compound & case & theory & result \\
\hline
sixth transition state in the aqueous cleavage of the Si-N bond of Si(NH2)2(OH)-N(SiH3)2 (a cluster model of silicon nitride) by HF2⁻ with NH4⁺ & 3 further explicit waters, etchant at 1 mol/L, its parts already together, associative path; at this point: Si-N breaks & ωB97M-V/SMD//B3LYP-D4 & Si-N Wiberg bond order (bond to the leaving group) 0.10; intrinsic atomic orbital charge on the central Si 1.88 e; intrinsic atomic orbital charge on the leaving N -1.17 e \\
third intermediate in the aqueous cleavage of the Si-N bond of Si(NH2)F2-N(SiH3)2 (a cluster model of silicon nitride) by HF with HCl & 3 further explicit waters, etchant at 1 mol/L, its parts already together, associative path; at this point: adduct & ωB97M-V/SMD//B3LYP-D4 & Si-N Wiberg bond order (bond to the leaving group) 0.47; intrinsic atomic orbital charge on the central Si 1.92 e; intrinsic atomic orbital charge on the leaving N -1.08 e; Si-O Wiberg bond order (new bond) 0.46 \\
fourth intermediate in the aqueous cleavage of the Si-N bond of Si(NH2)F2-N(SiH3)2 (a cluster model of silicon nitride) by F⁻ with NH4⁺ & 3 further explicit waters, etchant at 1 mol/L, its parts already together, associative path; at this point: adduct & ωB97M-V/SMD//B3LYP-D4 & Si-N Wiberg bond order (bond to the leaving group) 0.45; intrinsic atomic orbital charge on the central Si 1.90 e; intrinsic atomic orbital charge on the leaving N -1.10 e; Si-O Wiberg bond order (new bond) 0.56 \\
IM2 along the aqueous-phase pathway for Si–N bond breaking by the HF₂⁻ anion in the SiF₃-N(SiH₃)₂ cluster model of silicon nitride & 2 further explicit waters, etchant at 1 mol/L, associative path; at this point: adduct & ωB97M-V/SMD//B3LYP-D4 & Si-N Wiberg bond order (bond to the leaving group) 0.59; intrinsic atomic orbital charge on the central Si 1.95 e; intrinsic atomic orbital charge on the leaving N -1.33 e \\
TS2 of Si-N bond scission in the Si(NH₂)₃-NH₂ cluster (silicon nitride model) under aqueous acid hydrolysis by H₃O⁺ & 6 further explicit waters, etchant at 1 mol/L, associative path; at this point: H transfer & ωB97M-V/SMD//B3LYP-D4 & Si-N Wiberg bond order (bond to the leaving group) 0.39; intrinsic atomic orbital charge on the central Si 1.72 e; intrinsic atomic orbital charge on the leaving N -0.77 e \\
second intermediate for Si-N bond breaking in Si3N4 wet etching by aqueous H₃PO₄ (cluster model Si(NH₂)₂(OH)-NHSiH₃) & 6 further explicit waters, etchant at 1 mol/L, associative path; at this point: adduct & ωB97M-V/SMD//B3LYP-D4 & Si-N Wiberg bond order (bond to the leaving group) 0.77; intrinsic atomic orbital charge on the central Si 1.78 e; intrinsic atomic orbital charge on the leaving N -1.17 e \\
the third transition state in the aqueous cleavage of the Si-N bond of Si(NH2)(OH)2-N(SiH3)2 (a cluster model of silicon nitride) by HF2⁻ with NH4⁺ & 3 further explicit waters, etchant at 1 mol/L, its parts already together, associative path; at this point: H transfer & ωB97M-V/SMD//B3LYP-D4 & Si-N Wiberg bond order (bond to the leaving group) 0.49; intrinsic atomic orbital charge on the central Si 1.85 e; intrinsic atomic orbital charge on the leaving N -1.19 e \\
the first transition state in the aqueous cleavage of the Si-N bond of SiF3-N(CH3)SiH3 (a cluster model of SiCN) by HF2⁻ & 3 further explicit waters, etchant at 1 mol/L, associative path; at this point: Si-F forms & ωB97M-V/SMD//B3LYP-D4 & Si-N Wiberg bond order (bond to the leaving group) 0.83; intrinsic atomic orbital charge on the central Si 2.03 e; intrinsic atomic orbital charge on the leaving N -1.04 e; Si-F Wiberg bond order (forming bond) 0.12 \\
transition state 4 for HF-mediated Si-N bond scission in Si(NHSiH₃)F₂-NHSiH₃, a cluster model of SiN_x, in aqueous solution & 3 further explicit waters, etchant at 1 mol/L, associative path; at this point: Si-N breaks & ωB97M-V/SMD//B3LYP-D4 & Si-N Wiberg bond order (bond to the leaving group) 0.09; intrinsic atomic orbital charge on the central Si 1.95 e; intrinsic atomic orbital charge on the leaving N -1.01 e \\
first intermediate along the Si–N bond-breaking pathway for SiF₃-N(SiH₃)₂ (SiN_x cluster model) + HF in water & 1 further explicit water, etchant at 1 mol/L, associative path; at this point: adduct & ωB97M-V/SMD//B3LYP-D4 & Si-N Wiberg bond order (bond to the leaving group) 0.75; intrinsic atomic orbital charge on the central Si 2.00 e; intrinsic atomic orbital charge on the leaving N -1.34 e \\
H2O (assisted by H₃PO₄) + Si(OH)₃-NHSi(NH₂)₃ (nitride cluster model) in water, fourth transition state of Si-N bond cleavage & 3 further explicit waters, etchant at 1 mol/L, associative path; at this point: Si-N breaks and H transfer & ωB97M-V/SMD//B3LYP-D4 & Si-N Wiberg bond order (bond to the leaving group) 0.23; intrinsic atomic orbital charge on the central Si 1.87 e; intrinsic atomic orbital charge on the leaving N -0.98 e \\